Relaxed structures from a DFT study of Ir(Me-amd)(CO)2 adsorbed on Ir(111) precovered with 5.0 C2H5 per nm²

They can include metastable forms and reference structures, such as a clean host or a free molecule. Learned potentials proposed many of the starting structures, and made any amorphous part.

A slab (C22H49Ir151N2O2), relaxed in rev-vdW-DF2 with the first 100 atoms held:
226
Lattice="13.643 0 0 -6.8215 11.8152 0 0 0 32.5" pbc="T T F"
Ir 1.364 0.788 6
Ir 4.093 0.788 6
Ir 6.821 0.788 6
Ir 9.55 0.788 6
Ir 12.279 0.788 6
Ir 0 3.151 6
Ir 2.729 3.151 6
Ir 5.457 3.151 6
Ir 8.186 3.151 6
Ir 10.914 3.151 6
Ir -1.364 5.514 6
Ir 1.364 5.514 6
Ir 4.093 5.514 6
Ir 6.822 5.514 6
Ir 9.55 5.514 6
Ir -2.729 7.877 6
Ir 0 7.877 6
Ir 2.729 7.877 6
Ir 5.457 7.877 6
Ir 8.186 7.877 6
Ir -4.093 10.24 6
Ir -1.364 10.24 6
Ir 1.364 10.24 6
Ir 4.093 10.24 6
Ir 6.822 10.24 6
Ir 0 0 8.228
Ir 2.729 0 8.228
Ir 5.457 0 8.228
Ir 8.186 0 8.228
Ir 10.914 0 8.228
Ir -1.364 2.363 8.228
Ir 1.364 2.363 8.228
Ir 4.093 2.363 8.228
Ir 6.822 2.363 8.228
Ir 9.55 2.363 8.228
Ir -2.729 4.726 8.228
Ir 0 4.726 8.228
Ir 2.729 4.726 8.228
Ir 5.457 4.726 8.228
Ir 8.186 4.726 8.228
Ir -4.093 7.089 8.228
Ir -1.364 7.089 8.228
Ir 1.364 7.089 8.228
Ir 4.093 7.089 8.228
Ir 6.821 7.089 8.228
Ir -5.457 9.452 8.228
Ir -2.729 9.452 8.228
Ir 0 9.452 8.228
Ir 2.729 9.452 8.228
Ir 5.457 9.452 8.228
Ir 0 1.575 10.456
Ir 2.729 1.575 10.456
Ir 5.457 1.575 10.456
Ir 8.186 1.575 10.456
Ir 10.914 1.575 10.456
Ir -1.364 3.938 10.456
Ir 1.364 3.938 10.456
Ir 4.093 3.938 10.456
Ir 6.822 3.938 10.456
Ir 9.55 3.938 10.456
Ir -2.729 6.301 10.456
Ir 0 6.301 10.456
Ir 2.729 6.301 10.456
Ir 5.457 6.301 10.456
Ir 8.186 6.301 10.456
Ir -4.093 8.665 10.456
Ir -1.364 8.665 10.456
Ir 1.364 8.665 10.456
Ir 4.093 8.665 10.456
Ir 6.821 8.665 10.456
Ir -5.457 11.027 10.456
Ir -2.729 11.027 10.456
Ir 0 11.027 10.456
Ir 2.729 11.027 10.456
Ir 5.457 11.027 10.456
Ir 1.364 0.788 12.684
Ir 4.093 0.788 12.684
Ir 6.821 0.788 12.684
Ir 9.55 0.788 12.684
Ir 12.279 0.788 12.684
Ir 0 3.151 12.684
Ir 2.729 3.151 12.684
Ir 5.457 3.151 12.684
Ir 8.186 3.151 12.684
Ir 10.914 3.151 12.684
Ir -1.364 5.514 12.684
Ir 1.364 5.514 12.684
Ir 4.093 5.514 12.684
Ir 6.822 5.514 12.684
Ir 9.55 5.514 12.684
Ir -2.729 7.877 12.684
Ir 0 7.877 12.684
Ir 2.729 7.877 12.684
Ir 5.457 7.877 12.684
Ir 8.186 7.877 12.684
Ir -4.093 10.24 12.684
Ir -1.364 10.24 12.684
Ir 1.364 10.24 12.684
Ir 4.093 10.24 12.684
Ir 6.822 10.24 12.684
Ir 5.445 0 14.902
Ir 8.191 0.012 14.896
Ir 10.913 0.005 14.903
Ir 1.367 2.373 14.894
Ir 4.09 2.38 14.897
Ir 6.838 2.361 14.905
Ir 9.55 2.352 14.918
Ir 12.263 2.355 14.9
Ir 0.009 4.717 14.893
Ir 2.727 4.713 14.929
Ir 5.445 4.726 14.905
Ir 8.191 4.741 14.913
Ir -2.736 4.757 14.915
Ir -4.096 7.095 14.909
Ir -1.378 7.088 14.89
Ir 1.369 7.102 14.894
Ir 4.093 7.101 14.9
Ir 6.838 7.08 14.92
Ir 2.727 9.441 14.927
Ir 5.446 9.443 14.905
Ir -5.451 9.463 14.929
Ir -2.739 9.464 14.938
Ir 0.009 9.454 14.897
Ir -6.81 11.808 14.898
Ir -4.094 11.809 14.924
Ir 0.012 1.591 17.035
Ir 5.447 1.592 17.041
Ir -1.373 3.928 17.04
Ir 6.801 3.926 17.046
Ir 0.017 6.277 17.009
Ir 5.452 11.017 17.044
Ir 0.016 11.06 17.046
Ir 2.724 1.599 17.058
Ir 9.558 3.907 17.057
Ir 2.724 6.311 17.052
Ir 5.447 6.302 17.061
Ir -4.106 8.696 17.104
Ir -1.366 8.704 17.052
Ir 6.803 8.673 17.065
Ir 2.722 11.035 17.07
Ir 8.193 1.56 17.239
Ir 10.927 1.574 17.205
Ir 1.332 3.929 17.24
Ir 4.1 3.944 17.229
Ir 4.069 8.65 17.209
Ir 1.327 8.663 17.215
Ir -5.487 11.042 17.221
Ir -2.706 11.068 17.207
Ir -2.678 6.301 17.321
Ir 8.155 6.251 17.335
H -0.668 8.469 19.085
C 8.376 5.731 19.183
C -2.443 6.295 19.249
C 0.458 8.355 19.151
C 11.344 1.536 19.293
C 7.846 1.705 19.343
C 0.928 4.263 19.319
C 4.145 8.672 19.33
C -2.31 11.014 19.295
C -5.617 11.237 19.334
H 12.408 1.274 19.39
H 6.751 1.665 19.402
C 4.111 3.939 19.354
H -0.071 4.713 19.389
H 0.58 7.285 19.397
Ir -4.149 7.42 19.421
H -1.257 10.701 19.396
H 1.336 0.49 19.548
H 5.843 11.08 19.527
H 8.134 2.73 19.607
H 3.745 2.947 19.634
H 3.352 4.67 19.646
H 1.63 5.053 19.626
H 5.203 8.812 19.562
H 3.642 9.604 19.632
H -2.926 10.178 19.65
H 10.781 0.679 19.681
H -4.747 10.7 19.732
H 6.206 3.544 19.817
H -1.874 3.608 19.761
H 5.77 5.249 19.82
H 2.601 7.186 19.806
H 4.983 1.247 19.866
H 4.259 6.587 19.89
H 6.762 9.62 19.937
H 2.053 11.641 19.855
H 0.244 2.321 20.023
H 10.062 3.192 19.957
C 6.775 10.711 19.995
C 4.294 0.436 20.143
H 3.272 0.827 20.058
C 11.085 2.806 20.072
C 5.402 4.245 20.066
O 8.232 4.975 20.095
C 3.628 7.462 20.084
O -1.773 5.941 20.172
C 8.431 0.708 20.339
H 1.976 2.602 20.294
C 0.991 3.085 20.274
C 0.913 9.239 20.299
H 1.988 9.432 20.288
H 0.412 10.213 20.267
H 6.314 7.236 20.44
N 8.184 8.018 20.884
H 7.64 0.343 21.016
H 9.203 1.171 20.967
N -3.349 8.443 21.08
H 6.737 11.001 21.066
H 4.471 0.205 21.213
H 11.261 2.636 21.154
H 5.257 4.201 21.165
H 3.636 7.647 21.177
H 0.771 3.433 21.301
C 6.911 7.484 21.324
H 0.678 8.762 21.266
H -1.39 7.816 21.419
H -1.612 9.584 21.41
C -4.507 8.428 21.733
C -2.065 8.629 21.715
H 7.023 6.569 21.93
H 6.354 8.239 21.903
H -2.151 8.61 22.812
C -4.731 8.756 23.171
H 7.886 9.114 23.321
H -4.033 9.53 23.513
H 9.053 7.862 23.8

A slab (C22H49Ir151N2O2), relaxed in rev-vdW-DF2 with the first 100 atoms held:
226
Lattice="13.643 0 0 -6.8215 11.8152 0 0 0 37.5" pbc="T T F"
Ir 1.364 0.788 6
Ir 4.093 0.788 6
Ir 6.821 0.788 6
Ir 9.55 0.788 6
Ir 12.279 0.788 6
Ir 0 3.151 6
Ir 2.729 3.151 6
Ir 5.457 3.151 6
Ir 8.186 3.151 6
Ir 10.914 3.151 6
Ir -1.364 5.514 6
Ir 1.364 5.514 6
Ir 4.093 5.514 6
Ir 6.822 5.514 6
Ir 9.55 5.514 6
Ir -2.729 7.877 6
Ir 0 7.877 6
Ir 2.729 7.877 6
Ir 5.457 7.877 6
Ir 8.186 7.877 6
Ir -4.093 10.24 6
Ir -1.364 10.24 6
Ir 1.364 10.24 6
Ir 4.093 10.24 6
Ir 6.822 10.24 6
Ir 0 0 8.228
Ir 2.729 0 8.228
Ir 5.457 0 8.228
Ir 8.186 0 8.228
Ir 10.914 0 8.228
Ir -1.364 2.363 8.228
Ir 1.364 2.363 8.228
Ir 4.093 2.363 8.228
Ir 6.822 2.363 8.228
Ir 9.55 2.363 8.228
Ir -2.729 4.726 8.228
Ir 0 4.726 8.228
Ir 2.729 4.726 8.228
Ir 5.457 4.726 8.228
Ir 8.186 4.726 8.228
Ir -4.093 7.089 8.228
Ir -1.364 7.089 8.228
Ir 1.364 7.089 8.228
Ir 4.093 7.089 8.228
Ir 6.821 7.089 8.228
Ir -5.457 9.452 8.228
Ir -2.729 9.452 8.228
Ir 0 9.452 8.228
Ir 2.729 9.452 8.228
Ir 5.457 9.452 8.228
Ir 0 1.575 10.456
Ir 2.729 1.575 10.456
Ir 5.457 1.575 10.456
Ir 8.186 1.575 10.456
Ir 10.914 1.575 10.456
Ir -1.364 3.938 10.456
Ir 1.364 3.938 10.456
Ir 4.093 3.938 10.456
Ir 6.822 3.938 10.456
Ir 9.55 3.938 10.456
Ir -2.729 6.301 10.456
Ir 0 6.301 10.456
Ir 2.729 6.301 10.456
Ir 5.457 6.301 10.456
Ir 8.186 6.301 10.456
Ir -4.093 8.665 10.456
Ir -1.364 8.665 10.456
Ir 1.364 8.665 10.456
Ir 4.093 8.665 10.456
Ir 6.821 8.665 10.456
Ir -5.457 11.027 10.456
Ir -2.729 11.027 10.456
Ir 0 11.027 10.456
Ir 2.729 11.027 10.456
Ir 5.457 11.027 10.456
Ir 1.364 0.788 12.684
Ir 4.093 0.788 12.684
Ir 6.821 0.788 12.684
Ir 9.55 0.788 12.684
Ir 12.279 0.788 12.684
Ir 0 3.151 12.684
Ir 2.729 3.151 12.684
Ir 5.457 3.151 12.684
Ir 8.186 3.151 12.684
Ir 10.914 3.151 12.684
Ir -1.364 5.514 12.684
Ir 1.364 5.514 12.684
Ir 4.093 5.514 12.684
Ir 6.822 5.514 12.684
Ir 9.55 5.514 12.684
Ir -2.729 7.877 12.684
Ir 0 7.877 12.684
Ir 2.729 7.877 12.684
Ir 5.457 7.877 12.684
Ir 8.186 7.877 12.684
Ir -4.093 10.24 12.684
Ir -1.364 10.24 12.684
Ir 1.364 10.24 12.684
Ir 4.093 10.24 12.684
Ir 6.822 10.24 12.684
Ir 0.004 0 14.898
Ir -1.368 2.379 14.908
Ir 1.367 2.364 14.886
Ir 4.099 2.373 14.903
Ir 6.823 2.365 14.897
Ir 9.558 2.376 14.908
Ir -0.015 4.722 14.907
Ir 2.738 4.719 14.903
Ir 5.446 4.734 14.921
Ir 8.196 4.721 14.911
Ir -4.092 7.092 14.903
Ir -1.367 7.088 14.884
Ir 1.364 7.102 14.907
Ir 4.095 7.081 14.889
Ir 6.813 7.082 14.9
Ir -5.44 9.447 14.895
Ir -2.736 9.464 14.915
Ir 0.02 9.456 14.891
Ir 5.448 9.451 14.898
Ir -4.07 11.808 14.908
Ir -1.368 11.813 14.92
Ir 1.382 11.809 14.906
Ir 4.083 11.811 14.922
Ir -2.729 4.727 14.963
Ir 2.727 9.456 14.966
Ir 2.687 6.281 17.038
Ir -1.328 8.705 17.021
Ir 6.869 8.697 17.048
Ir 0.014 1.553 17.068
Ir 2.722 1.585 17.057
Ir 5.463 1.582 17.071
Ir 8.176 1.575 17.064
Ir 10.925 1.587 17.07
Ir 1.37 3.93 17.057
Ir 6.8 3.941 17.061
Ir -2.74 6.289 17.094
Ir -0.006 6.302 17.053
Ir 8.149 6.287 17.056
Ir 4.09 8.657 17.097
Ir -5.448 11.018 17.068
Ir 0.007 11.035 17.07
Ir 5.487 11.037 17.067
Ir 4.082 3.932 17.242
Ir 9.504 3.924 17.244
Ir 5.455 6.352 17.188
Ir -4.079 8.624 17.198
Ir -2.726 11.041 17.244
Ir 2.742 11.065 17.243
Ir -1.321 3.914 17.253
Ir 1.339 8.637 17.26
H -2.785 6.797 18.944
H 4.211 8.248 18.907
C 4.865 7.258 19.011
C -3.353 7.82 19.036
C -1.096 3.935 19.374
C 9.349 3.913 19.373
C 4.1 4.051 19.372
H 4.106 6.595 19.447
H -0.188 8.285 19.415
H -2.538 8.472 19.392
C 0.884 8.542 19.352
C -3.003 11.133 19.361
C 3.063 11.144 19.357
H 1.092 4.041 19.529
H 4.088 11.525 19.511
H 3.265 0.247 19.551
H 5.05 4.536 19.64
H 3.285 4.743 19.64
H 6.612 8.397 19.649
H -3.683 10.311 19.624
H 9.886 3.009 19.69
H 7.391 4.821 19.735
H 9.939 4.777 19.714
H -1.32 4.971 19.681
H 0.978 9.575 19.712
H 3.057 10.098 19.7
H 8.888 1.211 19.823
H 0.413 2.416 19.798
H 7.376 3.043 19.754
H -1.893 3.288 19.76
H 8.53 6.826 19.829
H 4.759 2.05 19.899
H 2.989 2.258 19.91
H 1.669 6.562 19.858
H 5.761 0.097 19.965
C 0.23 3.49 19.964
C 7.974 3.931 20.022
C 3.946 2.754 20.136
C -4.364 7.565 20.141
C 5.891 7.668 20.053
H -1.189 10.149 20.085
H 1.046 11.6 20.065
C 8.896 0.162 20.155
C -1.746 11.088 20.21
C 1.656 7.592 20.253
H 6.449 6.788 20.403
H 2.694 7.915 20.409
H -4.892 8.495 20.402
H 5.395 8.128 20.927
H 0.251 3.677 21.056
H 8.077 3.937 21.125
H -3.862 7.189 21.051
H 9.167 0.154 21.228
H 3.974 2.945 21.227
H 1.178 7.557 21.251
H -2.009 11.18 21.282
O 10.655 2.636 22.579
C 10.991 2.153 23.577
O 4.869 10.494 24.052
C 4.813 11.574 24.469
Ir 11.568 1.459 25.193
H 10.831 4.82 25.512
H -1.102 5.027 25.948
C -2.059 4.579 26.273
N 11.666 3.146 26.413
N 12.213 1.177 27.155
H -2.37 5.066 27.212
C -1.398 2.488 27.42
H 0.337 0.116 27.679
H 5.643 11.002 27.703
C 12.902 0.17 27.923
C -0.8 3.097 28.647
H -0.744 4.188 28.568
H 0.213 2.704 28.814
H 12.803 0.346 29.006
H -1.401 2.842 29.534
